{"compound": "SiH2I_ads → SiHI_ads + H_ads on silicon-terminated tetragonal WSi2(112)", "method": "r2SCAN+rVV10//rev-vdW-DF2", "remark": "not checked against measurements", "ΔEr (each adsorbed species calculated separately) [eV]": -0.59}
{"compound": "wurtzite Zn0.67Mg0.33O:Y with 8.33% cation-site substitution and 4.17% of cation sites vacant for charge compensation", "system": "unstressed, disorder represented by a single Zn26Mg16Y4O48 quasirandom cell", "method": "r2SCAN+rVV10", "remark": "not checked against measurements", "k_t² [%]": 14.8}
{"compound": "beta-silicon nitride", "system": "gold dopant on a silicon site, charge 0, spin 1/2, about C1 symmetry, nucleus: N with 2 Si at 1.73 to 1.74 Å and 1 Au at 2.05 Å, 3.05 Å from the atom with the most spin", "method": "DD-PBE0 on HSE06 geometries", "remark": "the ground state is unsure; the sign means little, as η is near 1", "e²Qq/h (¹⁴N) [MHz]": 4.66}
{"compound": "substitutional In impurity at a lattice site 4.4 Å beneath the (110) surface of Mo", "method": "r2SCAN+rVV10 on rescaled rev-vdW-DF2 geometries", "remark": "the same calculation in rev-vdW-DF2 missed its lab check on pure metals", "E_subst for In replacing Mo, with μ(In) = E(InH3, gas) − (3/2)E(H2, gas) and μ(Mo) = E(solid Mo) per atom [eV]": -1.19}
{"compound": "B-tantala", "system": "interstitial zinc atom", "method": "r²SCAN", "nearest-neighbour distance dNN of Zn (neighbour: O), charge +2 [Å]": 1.92}
{"compound": "polar orthorhombic (Pca21) Hf0.5Zr0.5O2 with Y on 3.12% of the cation sites and Ta on 3.12% of the cation sites", "system": "no applied stress, Hf15Zr15YTaO64 quasirandom supercell (one configuration), homogeneous reversal via polar-spacer layer interchange", "method": "HSE06 on r2SCAN+rVV10 geometries", "remark": "another path to the same state is lower", "calculated electronic band gap (at the transition state) [eV]": 5.78}
{"compound": "180° DW on (10-10) in wurtzite-type Al0.083Ga0.917N", "system": "IDB*-type inversion domain wall (zigzag), one random occupation of a 216-site cell", "method": "PBEsol on r2SCAN+rVV10 geometries", "remark": "not checked against measurements", "domain wall energy density [mJ/m²]": 316, "mean domain-wall motion barrier (rigid planar wall, one step) [mJ/m²]": 538}
{"compound": "gas-phase dipolar dissociation e⁻ + FeCl(CO)4 → FeCl(CO)3⁻ + CO⁺ + e⁻", "method": "r2SCAN-D4//ωB97X-D3(BJ)", "remark": "not checked against measurements; the double hybrid and the other functionals disagree", "thermochemical threshold Eth(0 K) [eV]": 12.11}